According to PET-OMat-S (machine-learned potential), FeCo7 [P4/mmm] has an average volume per atom of 11.0 Å^3/atom.